Simulation summary

compound & system & functional & remark & result \\
\hline
elementary step Zn(C$_2$H$_5$)$_2$* → Zn(C$_2$H$_5$)* + C$_2$H$_5$* on Ir(111) at an Cl precoverage of 6.8 nm⁻² & 1.03 nm² cell & rev-vdW-DF2 & this method missed its lab check on clean surfaces' barriers; an adsorbed state may be short-lived; it may split as it lands; the saddle is mainly another motion than the bond's breaking & barrier height from the adsorbed reactant to the transition state 0.02 eV \\
Al(CH$_3$)$_3$* → Al(CH$_3$)$_2$* + CH$_3$* on ruthenium(0001) with a preadsorbed acac layer of 2.5 acac per nm² & 1.59 nm² cell, acac: acetylacetonate & rev-vdW-DF2 & this method missed its lab check on clean surfaces' barriers; an adsorbed state may be short-lived; the barrier may be too low, as DFT didn't follow the whole path; the saddle is mainly another motion than the bond's breaking & barrier height from the adsorbed reactant to the transition state 0.31 eV \\
bond-breaking step (CH$_3$)$_3$CNH$_2$* → (CH$_3$)$_3$CNH* + hydrogen adatom on molybdenum (110) with a preadsorbed CO density of 10.7 nm⁻² & 1.12 nm² cell & RPBE//rev-vdW-DF2 & - & barrier height from the adsorbed reactant to the transition state 3.48 eV; transition-state energy relative to the gas-phase reactant 3.53 eV \\
reaction Rh(cod)(Cp)* → Rh(cod)* + (Cp)* on Rh(211) precovered with 1.1 (Cp) per nm² & 1.78 nm² cell, cod: 1,5-cyclooctadiene & RPBE//rev-vdW-DF2 & an adsorbate's ring lies on the surface, and has nearly left its metal; the reactant is unbound in this method, so this means little & barrier height from the adsorbed reactant to the transition state 0.15 eV \\